Formula  Symmetry  Case  Theory  Remark  Substitution energy [eV]
PbSnSSe  R3m, No. 160  In substituting for Sn (In$_\text{Sn}$), substituted fraction x = 1/7  PBEsol  doubtful: it includes the strain energy of another functional's geometry  0.05